Calculated properties

Compound & Space group & Functional & Calculated smallest direct gap [eV] \\
\hline
MgHf2O5 & Cmcm & HSE06@PBE & 6.543 \\